Within RPBE, a lone Cu adatom on the Ga-alloyed Co(0001) surface, with Ga in 25% of top-layer sites (remark: the added element's arrangement is assumed) is found to have a nearest-neighbour distance to Co at the saddle point for the most facile hop of 2.31 Å, an adatom height at the transition state of the easiest hop, relative to the clean surface's outermost atom of 1.66 Å, a net atomic charge from Bader analysis at the saddle of the easiest hop of 0.01 e and an adatom local spin magnetic moment, magnitude, by Hirshfeld analysis at the saddle of the minimum-barrier hop of 0.02 μB.